The (0001) surface of RhPd2In6 (P-3m1) (10.8 Å film) was studied in MS1, where its calculated electronic band gap equals 0.00 eV.
Cs<sub>2</sub>SrZn<sub>2</sub>S<sub>4</sub> (C2/m, #12) was studied in HSE06, where its calculated electronic band gap equals 3.37 eV.
FePt<sub>5</sub> (P-62m, #189) was studied in r2SCAN, where its calculated electronic band gap equals 0.00 eV.
the KTlI<sub>2</sub>(11-20) surface (R-3m, #166) (7.4 Å thick film) was studied in HSEsol, where its calculated electronic band gap equals 3.22 eV.
Within PBEsol+DMFT, the Sc<sub>2</sub>Ti<sub>2</sub>CBi<sub>2</sub>(001) surface (I4/mmm, #139) (22.3 Å thick film) is found to have a calculated electronic band gap of 0.00 eV.
Within HISS, a thin (110)-oriented layer of Sc<sub>2</sub>NiGa (film thickness ~9 Å, plane indexed on the ordered lattice, Co replacing the outermost Ni atoms) is found to have a calculated electronic band gap of 0.00 eV.
the SrPS<sub>4</sub>(001) surface (P-1, #2) (14.9 Å thick film) was studied in PBEsol, where its calculated electronic band gap equals 2.12 eV.
Pt<sub>4</sub>Ni<sub>5</sub>PdCu<sub>2</sub> (I4mm, #107) was studied in PBEsol, where its calculated electronic band gap equals 0.00 eV.
Within HISS, the HfTi<sub>3</sub>C<sub>2</sub>N<sub>2</sub>(110) surface (P4mm, #99) (4.4 Å thick film) is found to have a calculated electronic band gap of 0.00 eV.
Within vdW-DF3-opt1, the (001) surface of CsAu2F7 (C2/c) (12.6 Å film) is found to have a calculated electronic band gap of 1.97 eV.
Within PBEsol, the Rb<sub>2</sub>PdO<sub>2</sub>(010) surface (Immm, #71) (9.2 Å thick film) is found to have a calculated electronic band gap of 0.44 eV.
LiBaBiI<sub>5</sub>Cl (P1, #1) was studied in DD-r2SCANH, where its calculated electronic band gap equals 3.89 eV.